First-principles data

When the aqueous equilibrium [Y(SO4)(H2O)7]⁺ + SO4²⁻ ⇌ [Y(SO4)2(H2O)7]⁻ (ligand, in any protonation state: sulfate) is calculated with ωB97M-V/SMD//B3LYP-D4 with no outer waters (remark: this method missed its lab check; the method's mean absolute error on like measurements is 9.3 log units), the base-10 logarithm of the binding constant K at 25 °C is 5.4 and the standard Gibbs free energy change for the reaction at 25 °C is -30.8 kJ mol⁻¹.
We ran r2SCAN-D4/SMD//B3LYP-D4 with 12 explicit outer waters on the aqueous complexation reaction Pt(CH₃N₅)(OH)(H₂O)₂⁺ + CH₂N₅⁻ = Pt(CH₂N₅)₂(H₂O)₂⁰ + H₂O (ligand, in any protonation state: 5-aminotetrazolate) (remark: the same calculation in ωB97M-V/SMD missed its lab check; the method's mean absolute error on like measurements is 2.9 log units) and found that its base-10 logarithm of the binding constant K at 25 °C is 12.1.
When the aqueous equilibrium [Ce(C2O4)2(H2O)4]⁻ + C2O4²⁻ ⇌ [Ce(C2O4)3(H2O)2]³⁻ + 2 H2O (ligand, in any protonation state: oxalate) is calculated with r2SCAN-D4/SMD//B3LYP-D4 with no outer waters (remark: the same calculation in ωB97M-V/SMD missed its lab check; the method's mean absolute error on like measurements is 10.1 log units; Ce's f orbital was held fixed, which can move it by several kJ/mol), the base-10 logarithm of the binding constant K at 25 °C is 7.9.
When the aqueous ligand substitution [Au(C₂H₈N₂)(H₂O)₂]³⁺ + C₂H₈N₂ → [Au(C₂H₈N₂)₂]³⁺ + 2 H₂O (ligand, in any protonation state: ethylenediamine) is calculated with r2SCAN-D4/SMD//B3LYP-D4 with 12 explicit outer waters (remark: the same calculation in ωB97M-V/SMD missed its lab check; the method's mean absolute error on like measurements is 2.9 log units; a structure keeps a stray imaginary mode), the base-10 logarithm of the binding constant K at 25 °C is 24.3.
When aqueous complex formation ([Zn(H₂O)₆]^2+ + C₆H₈N₃O₂^- = [Zn(C₆H₈N₃O₂)(H₂O)₃]^+ + 3 H₂O) (ligand, in any protonation state: L-histidinate) is calculated with ωB97M-V/SMD//B3LYP-D4 with 12 explicit outer waters (remark: this method missed its lab check; the method's mean absolute error on like measurements is 2.5 log units), the base-10 logarithm of the binding constant K at 25 °C is 11.1 and the standard Gibbs free energy change for the reaction at 25 °C is -63.6 kJ mol⁻¹.
We ran r2SCAN-D4/SMD//B3LYP-D4 with 12 explicit outer waters on [Cr(C₆H₄O₂)(H₂O)₄]^+ + C₆H₄O₂^2- = [Cr(C₆H₄O₂)₂(H₂O)₂]^- + 2 H₂O (aqueous) (ligand, in any protonation state: catecholate) (remark: the same calculation in ωB97M-V/SMD missed its lab check; the method's mean absolute error on like measurements is 2.9 log units) and found that its base-10 logarithm of the binding constant K at 25 °C is 16.4.
We ran ωB97M-V/C-PCM//B3LYP-D4 with no outer waters on the ligand substitution [Ce(H₂O)₈]³⁺ + C₆H₁₂NO₄⁻ → [Ce(C₆H₁₂NO₄)(H₂O)₄]²⁺ + 4 H₂O in water (ligand, in any protonation state: bicinate) (remark: the same calculation in ωB97M-V/SMD missed its lab check) and found that its base-10 logarithm of the binding constant K at 25 °C is 15.5.
When the aqueous equilibrium [VO(H2O)5]²⁺ + HPO4²⁻ ⇌ [VO(HPO4)(H2O)4] + H2O (ligand, in any protonation state: phosphate) is calculated with PBE0-D3(BJ)/SMD//B3LYP-D4 with no outer waters (remark: the same calculation in ωB97M-V/SMD missed its lab check; the method's mean absolute error on like measurements is 10.0 log units), the base-10 logarithm of the binding constant K at 25 °C is 21.5.